Computed values

Within r²SCAN, Ga3 Sb3 Zr10 [P-62m] is found to have a states at Fermi level with spin-orbit coupling of 0.47 per eV per atom.